When the fourth transition state in the aqueous cleavage of the Si-N bond of SiF3-N(SiH3)2 (a cluster model of silicon nitride) by acetic acid (3 further explicit waters, etchant at 1 mol/L, associative path; at this point: Si-O forms and 3 H transfers) is calculated with ωB97M-V/SMD//B3LYP-D4, the Wiberg bond order (WBO) of the silicon–nitrogen bond to the leaving group is 0.46, the IAO-derived charge of the silicon center is 1.93 e, the leaving-nitrogen IAO charge is -1.09 e and the Wiberg index for the partially formed Si-O bond is 0.27. When a free-standing (100) film of 6 cation layers cut from α-PbO2-type (Pbcn) GeO2 (indexed on a 4.3 × 5.3 × 4.8 Å cell, with 3 H2O taken up on each face per 25 Å² cell) is calculated with one-shot HSE06 on r2SCAN+rVV10 orbitals and geometries (remark: not checked against measurements; some molecules are loosely bound and turn easily; sensitive to the arrangement of H; the k-mesh can miss a band edge), the ionization energy of the surface with the higher vacuum level is 8.36 eV, the IP (surface with the lower vacuum level) is 8.27 eV, the EEA on the high-vacuum-level side of the film is 3.76 eV, the EA (lower-vacuum-level face) is 3.67 eV and the computed band-gap energy (counting any surface states) is 4.60 eV. We ran r2SCAN on a Ga vacancy near the interface of SiO₂ on polar GaN (3.3 Å deep in GaN from interface 1, the Ga-polar (0001) face of GaN in contact with SiO₂, 4-fold N coordinated) (remark: one site in one model; the defect moves or rebonds away from this site; the same calculation in HSE06 missed its lab check) and found that its Et − Ev (+3/+2), GaN is 0.37 eV and its Et − Ev (+2/0), GaN is 0.07 eV. We ran LAK on r2SCAN geometries on an O atom (bonded to 3 In and 1 Ga at 1.95 to 2.43 Å) in amorphous indium gallium oxide with an atomic In:Ga ratio of 2:1 (quenched structure 5, no defects) (remark: such values missed their lab check; a learned potential made the glass; the sign means little, as η is near 1) and found that its C_Q(¹⁷O) is -1.92 MHz. We ran r2SCAN on an O atom (bonded to 2 Ga and 2 Zn; 2.92 Å from the defect) at interstitial H (charge -1; as a hydroxyl; nearest metals Ga at 2.4 Å, Ga at 2.6 Å, Zn at 2.6 Å, Zn at 2.8 Å and Zn at 3.0 Å) in amorphous gallium zinc oxide with an atomic Ga:Zn ratio of 1:2 (remark: not checked against measurements; a learned potential made the glass; metals trap two of the electrons, and in HSE06 such forms are almost never as stable as charge +1; without the cell's charged background, about 0.2 eV higher per unit of positive charge; with the core hole its sign may differ) and found that its initial-state O 1s core-level shift (CLS) from the mean O binding energy in the defect-free film is 0.12 eV and its defect-induced initial-state shift in the O 1s binding energy of the same atom is 0.21 eV. When C at the O position (C_O) in magnesium oxide (MgO) (total magnetic moment 2 μB for q = +2 and 3 μB for q = +1) is calculated with r2SCAN (remark: one charge is never the lowest (negative U); one vibration describes it poorly; such values missed their lab check), the ħΩ (charge +2, +2/+1 configuration coordinate) is 112 meV and the ħΩ (charge +1, +2/+1 configuration coordinate) is 48 meV. We ran r2SCAN on HSE06 geometries on a pair made of a vacancy on the C sublattice and P at the Si position (V_C–P_Si) in beta-silicon carbide (3C polytype, charge 0, spin 1/2, about Cs symmetry, nucleus: Si with 4 C at 1.87 to 1.89 Å, 3.03 Å from the atom with the most spin) and found that its spin density integrated over the atom's Voronoi cell is 0.020 electrons. We ran RPBE on r2SCAN geometries on the recoil ejection of O from the surface of clean amorphous InGaZnO₄ surface (O bonded to 2 Ga atoms of the slab and 0.38 Å lower than the highest atom, initial velocity along the outward normal, 1.16 nm² supercell, T = 0 K) (remark: not checked against measurements; a learned potential made the glass) and found that its ΔE for removal of neutral O to infinity (all atoms frozen) is 5.81 eV. When antipolar orthorhombic (Pbca) Hf0.5Zr0.5O2 with Ba on 3.12% of the cation sites and compensating vacancies on 1.56% of the O sites (clamped to the polar phase's (111) plane at +2% biaxial strain, in its own lowest orientation, one quasi-random Zr16Hf15BaO63 cell) is calculated with r2SCAN+rVV10, the average AIM (Bader) charge of Ba is 1.55 e, the average AIM (Bader) charge of Hf is 2.73 e, the average AIM (Bader) charge of Zr is 2.69 e and the average AIM (Bader) charge of O is -1.36 e. We ran DD-RSH-CAM on Ag in an interstitial position (Agᵢ) in 2H-molybdenum disulfide [P6₃/mmc, #194] (remark: a lower state may be missing; a less sure level; may be too deep; less sure for a partly filled d or f shell; this method missed its lab check) and found that its Ec − ε(0/+1) is 0.12 eV. When F on O's site in theta-Al2O3 [C2/m] (on the O site with 3 Al neighbours at a mean 1.79 Å, net spin 1 μB at charge 0 and 0 μB at charge -1, in a metastable form at charge -1) is calculated with HISS (remark: one charge is never the lowest (negative U); such values missed their lab check), the Franck-Condon photoionization energy for electron release from charge -1 is 3.19 eV and the Eem for hole capture at q = -1 (vertical, if radiative) is 4.64 eV. When Sc–O bond cleavage in Sc(OH)₂(H₂O)-OSc(OH)₂(H₂O) (a cluster model of Sc₂O₃) by HF together with H₃O⁺ in aqueous solution (explicit solvation by 3 extra waters, 1 molar etchant in preassociated form, bond from metal to entering group formed first) is calculated with r2SCAN-D4/SMD//B3LYP-D4 (remark: this method missed its lab check; the metal has fewer neighbors than in many solids, so may react far more easily than its film; the metal may hold too few waters; ωB97M-V's barriers on metals are below measured ones; forms with a further bridge, which can be much lower, were left out), the base-10 logarithm of the per-bond Eyring rate in s⁻¹ at 25 °C and a pre-associated etchant concentration of 1 mol L⁻¹ is 4.5. We ran HSE06 on r2SCAN geometries on an In atom (bonded to 6 O; 3.22 Å from the defect) at an O vacancy (charge +2; the missing O was bonded to 2 In and 1 Ga; nearest metals Ga at 2.0 Å, In at 2.5 Å, In at 3.0 Å, In at 3.2 Å and Ga at 3.4 Å) in amorphous indium gallium oxide with an atomic In:Ga ratio of 3:1 (remark: such values missed their lab check, which had only other elements; a learned potential made the glass; includes a lasting rearrangement of the glass) and found that its ¹¹⁵In C_Q is -179 MHz. We ran r2SCAN on W in an interstitial position (Wᵢ) in monoclinic hafnium oxide [P2₁/c, #14] (charge-state-specific ground-state geometry) (remark: not checked against measurements) and found that its relaxation volume (charge state +1, electron reservoir at the VBM) is 18.1 Å3 and its defect relaxation volume in charge state +1 at EF = E_CBM is 18.9 Å3. We ran r2SCAN+rVV10 on Zn-Zr co-doped wurtzite AlN with 8.33% Zn and 8.33% Zr on the cation sites ((0001) layer under equibiaxial strain of 0%, one Al₄₀Zn₄Zr₄N₄₈ special quasi-random cell, domain-wall-free polarity inversion through the h-BN-like layered structure) (remark: not checked against measurements) and found that its ferroelectric switching energy barrier is 358.0 meV per formula unit, its reaction energy of polarization switching, E_final − E_initial, without dopant rearrangement is 1.0 meV per formula unit and its ½ΔP on switching, c-axis component is 125.2 μC cm⁻². When F-43m SiGe containing 7.3×10²⁰ cm⁻³ of Zn_Si defects (3.12% of Si sites) (ordered alloy, periodically repeated neutral dopants, lattice constants fixed at the undoped r2SCAN values, no SOC) is calculated with LAK on r2SCAN geometries (remark: not checked against measurements), the Fermi energy below the valence band edge for jellium doping of the pure host to the same hole density is 0.439 eV. We ran rev-vdW-DF2 on HCOOH adsorbed on Ir(211) precovered with 1.6 (EtCp) per nm² (1.82 nm² cell) and found that its Bader charge on the adsorbate (net) is -0.03 e, its adsorption-induced work function change is -0.22 eV and its highest harmonic vibrational frequency of the adsorbate is 3011 cm^-1. We ran ωB97M-V/SMD//B3LYP-D4 on WO₂(OH)–OWO₂OH + H2O (aqueous W–O cleavage, WO₃ cluster model) (etchant at 1 mol/L, no additional explicit waters, hydrolysis path) (remark: this method missed its lab check; the change with temperature is unreliable; the metal has fewer neighbors than in many solids, so may react far more easily than its film; the metal may hold too few waters; ωB97M-V's barriers on metals are below measured ones; forms with a further bridge, which can be much lower, were left out) and found that its ΔG‡(80 °C, largest rise from reactants or any earlier minimum) is 31.1 kJ/mol, its log10 k (Eyring, per bond, k in s⁻¹, 80 °C, pure water) is 8.3, its ΔG‡(160 °C, largest rise from reactants or any earlier minimum) is 39.8 kJ/mol and its log10 k (Eyring, per bond, k in s⁻¹, 160 °C, pure water) is 8.2. We ran r2SCAN on an O atom (neighbours Zn at 1.98 Å (which has 4 O), In at 2.18 Å (5 O), In at 2.23 Å (6 O), In at 2.29 Å (5 O); 2.73 Å from the defect) at an O vacancy with one H 2.4 Å away (charge 0; as H on metal; the missing O was bonded to 2 In, 1 Ga and 1 Zn; the metals nearest to the vacant site are In at 2.0 Å, In at 2.0 Å, In at 2.6 Å, In at 3.3 Å and Ga at 3.5 Å) in amorphous indium gallium zinc oxide with an atomic ratio of In:Ga:Zn = 5:1:3 (remark: not checked against measurements; a learned potential made the glass; the structure isn't a minimum in HSE06; it may ionize in a larger cell; this form is never the stable one in HSE06) and found that its A_iso(¹⁷O) is -102 MHz, its smallest-magnitude principal value of the ¹⁷O hyperfine tensor is -93.0 MHz, its ¹⁷O HFC tensor principal value of intermediate magnitude is -93.0 MHz and its ¹⁷O HFC tensor principal value of greatest magnitude is -122 MHz. When intact adsorbed SnCl4 on α-cristobalite SiO₂(101) slab terminated by 2.4 Me3SiO and 2.4 OH groups per nm² of surface (coverage 0.61 × 10¹⁴ cm⁻²) is calculated with r2SCAN on r2SCAN+rVV10 geometries (remark: one of several forms of this termination), the vacuum level (VL) shift due to the adsorbate, referenced to the adsorbate-free surface is 0.52 eV. When S on As's site next to Zn on Ga's site in zinc-blende GaAs [F-43m] (in its lowest form at each charge) is calculated with r2SCAN, the relaxation volume in charge state 0 is -4.9 Å3, the dE_f/dε for biaxial strain in the (001) plane, tension positive, q = 0 is 25 meV/% and the formation energy change per unit tensile strain under [110] uniaxial stress, defect charge 0 is 13 meV/%. When an O atom (of a hydroxyl; neighbours Zn at 2.05 Å (which has 4 O), In at 2.20 Å (6 O), In at 2.50 Å (6 O); H at 0.970 Å; 0.97 Å from the defect) at interstitial H (charge +1; as a hydroxyl; nearest metals Zn at 2.4 Å, In at 2.5 Å, Zn at 2.7 Å, In at 2.7 Å and Ga at 3.0 Å) in amorphous indium gallium zinc oxide with an atomic ratio of In:Ga:Zn = 2:1:3 (broadened by 1 eV, energy scale aligned to the experimental peak of ZnO) is calculated with r2SCAN with a full core hole (remark: not checked against measurements; a learned potential made the glass; includes a lasting rearrangement of the glass), the O K-edge XAS peak cross-section (1st of 2 peaks) is 1.33 Mb and the oxygen K-edge photoabsorption cross section at peak 2 of 2 is 0.78 Mb. When the reaction Si-O + H2S → Si-SH + H-O of one molecule with one Si-O bond in SiOCN glass (H atomic fraction 11%, model stoichiometry Si₄₀O₄₀N₁₈C₁₀H₁₄) (at one 1.61 Å bond picked as typical, with the attacked Si bonded to 2 O, 1 N and 1 C, and the leaving O to 2 Si at an angle of 152° to the bond, in the product) is calculated with r2SCAN+rVV10 (remark: the glass is a bond-switching model; the attacked bond doesn't fully break), the net atomic charge on the attacked Si (Bader) is 2.97 e, the net Bader charge on the departing O is -1.56 e, the Bader charge q of the S from the incoming molecule is -0.62 e and the Bader charge on the transferred H atom is 0.69 e. When Pt at the fcc Rh Σ5 (310)[001] symmetric tilt GB (solute swapped for a Rh atom 2.9 Å from the plane of the boundary, one per 0.91 nm² of boundary area) is calculated with r2SCAN (remark: this method missed its lab check), the solute segregation energy, referenced to a substitutional site in bulk Rh (negative values favour segregation) is -0.03 eV.